According to PET-OMat-S (machine-learned potential), YSn3 (Fm-3m) (at 2 GPa) has a lowest Γ-point phonon frequency excluding acoustic modes (imaginary reported as negative) of 72.99 cm⁻¹.
At the DFT (LDA) level, NiAl (R-3m) (-0.8% biaxial strain in the (0001) plane) shows a lowest Γ-point phonon frequency excluding acoustic modes (imaginary reported as negative) of 204.8 cm⁻¹.
According to MACE-MPA-0 (machine-learned potential), Ba2SnPbO6 (P4/mmm) has a lowest Γ-point phonon frequency excluding acoustic modes (imaginary reported as negative) of 69.22 cm⁻¹.
According to PET-OMat-S (machine-learned potential), CoAuSn8 (C222) has a lowest Γ-point phonon frequency excluding acoustic modes (imaginary reported as negative) of 40.11 cm⁻¹.
According to PET-OMat-S (machine-learned potential), ordered Ga0.875Al0.125Sb (P-4m2) has a lowest Γ-point phonon frequency excluding acoustic modes (imaginary reported as negative) of 32.25 cm⁻¹.
At the DFT-PBE level, vacancy-ordered double perovskite Rb2PdCl6 shows a lowest Γ-point phonon frequency excluding acoustic modes (imaginary reported as negative) of 36.65 cm⁻¹, an average high-frequency dielectric constant of 3.364, a long-wavelength refractive index n_∞ averaged over polarisation directions of 1.834 and a birefringence (n_e − n_o) of 0.000.
At the PET-OMAD-S (machine-learned potential) level, ordered MgS0.2Se0.8 (I-4m2) shows a lowest Γ-point phonon frequency excluding acoustic modes (imaginary reported as negative) of 47.38 cm⁻¹.
According to DFT-PBEsol, NaLiSe (P4/nmm) has a lowest Γ-point phonon frequency excluding acoustic modes (imaginary reported as negative) of 103.8 cm⁻¹, an average high-frequency dielectric constant of 4.200, a long-wavelength refractive index n_∞ averaged over polarisation directions of 2.050 and a birefringence (n_e − n_o) of -0.005.
According to MACE-MPA-0 (machine-learned potential), YSc3Al3N7 (I4mm) has a lowest Γ-point phonon frequency excluding acoustic modes (imaginary reported as negative) of -251.7 cm⁻¹.
According to SevenNet-0 (machine-learned potential), BaCaFeH6 (F-43m) has a lowest Γ-point phonon frequency excluding acoustic modes (imaginary reported as negative) of -78.20 cm⁻¹.
At the PET-OMAD-S (machine-learned potential) level, K2PbAs2 (Ibam) (on the lattice of K2GeAs2) shows a lowest Γ-point phonon frequency excluding acoustic modes (imaginary reported as negative) of 48.80 cm⁻¹.
At the DFT (LDA) level, ordered Ge0.125Si0.875 (P-4m2) (-3% biaxial strain in the (001) plane) shows a lowest Γ-point phonon frequency excluding acoustic modes (imaginary reported as negative) of 92.99 cm⁻¹.
According to PET-OMat-S (machine-learned potential), NiO (P4_2/mmc) has a lowest Γ-point phonon frequency excluding acoustic modes (imaginary reported as negative) of 207.6 cm⁻¹.
According to rigid-ion Morse (force field), Ba2ZrTiO6 (Fm-3m) (+2% biaxial strain in the (001) plane, other dimensions held) has a lowest Γ-point phonon frequency excluding acoustic modes (imaginary reported as negative) of 112.6 cm⁻¹.
According to r2SCAN+D3(BJ), Na4SSe (P4/mmm) (+1% biaxial strain in the (001) plane) has a lowest Γ-point phonon frequency excluding acoustic modes (imaginary reported as negative) of 123.9 cm⁻¹.
According to PBE+D3(BJ), ordered GaTe0.25Se0.75 (P3m1) (-2% biaxial strain in the (0001) plane) has a lowest Γ-point phonon frequency excluding acoustic modes (imaginary reported as negative) of 18.59 cm⁻¹.
At the DFT-PBE level, ordered Hg0.5Zn0.5Se0.5Te0.5 (R3m) shows a lowest Γ-point phonon frequency excluding acoustic modes (imaginary reported as negative) of 31.02 cm⁻¹.
According to EAM (force field), Co2NiAg (Pmm2) has a lowest Γ-point phonon frequency excluding acoustic modes (imaginary reported as negative) of 94.55 cm⁻¹.
At the DFT-PBE level, ordered CuIn0.5Al0.5O2 (P-3m1) shows a lowest Γ-point phonon frequency excluding acoustic modes (imaginary reported as negative) of 50.64 cm⁻¹.
According to DFT-PBEsol, ordered ScIn0.5Ga0.5O3 (P-3m1) (-1% biaxial strain in the (0001) plane) has a lowest Γ-point phonon frequency excluding acoustic modes (imaginary reported as negative) of 70.35 cm⁻¹ and an average high-frequency dielectric constant of 4.727.
At the DFT-PBEsol level, hexagonal-diamond Ge (P63/mmc) (+1.5% biaxial strain in the (0001) plane, other dimensions held) shows a lowest Γ-point phonon frequency excluding acoustic modes (imaginary reported as negative) of 51.55 cm⁻¹.
At the DFT-PBEsol level, LiZrPt2 (Fm-3m) shows a lowest Γ-point phonon frequency excluding acoustic modes (imaginary reported as negative) of 94.38 cm⁻¹.
According to MACE-MPA-0 (machine-learned potential), LaGdCuO4 (I4mm) has a lowest Γ-point phonon frequency excluding acoustic modes (imaginary reported as negative) of 105.7 cm⁻¹.
At the vdW-DF-C09 level, alpha-TiNBr (Pmmn) (-3% uniaxial strain along [001]) shows a lowest Γ-point phonon frequency excluding acoustic modes (imaginary reported as negative) of 82.79 cm⁻¹.